Tl₃In(AsO₄)₂ in C2/m, no. 12 / DFT-r2SCAN / energy above hull: 16 meV/atom / cohesive energy: 4.00 eV/atom / density: 7.33 g/cm³ / formation energy with spin-orbit coupling: -1.308 eV/atom